DFT results

Crystal	System	Functional	Remark	Result
amorphous In-Ga-Zn-O (In:Ga:Zn = 3:1:1)	In atom (bonded to 6 O; 3.57 Å from the defect) at an O vacancy holding one H (charge +1; as H on metal; the missing O was bonded to 2 In and 1 Ga; nearest metals Ga at 1.6 Å, In at 2.2 Å, In at 2.6 Å, In at 3.2 Å and In at 3.6 Å)	r2SCAN	such values missed their lab check, which had only other elements; a learned potential made the glass	¹¹⁵In C_Q -167 MHz; ηQ 0.24
an O vacancy near the interface of amorphous HfO2 on amorphous InGa3Zn2O8	2.0 Å into the amorphous HfO2 from interface 2, at a site bonded to 3 Hf	HSE06	one site in one model; one charge is only metastable; not converged with the cell's size; a lower structure may be missing; this method missed its lab check	trap energy ET − EV for the +2/+1 transition, with respect to the a-InGa3Zn2O8 valence band 3.91 eV; EC − Et (+2/+1, a-InGa3Zn2O8) -1.05 eV; trap energy ET − EV for the +2/+1 transition, with respect to the a-HfO2 valence band 3.83 eV; EC − Et (+2/+1, a-HfO2) 1.72 eV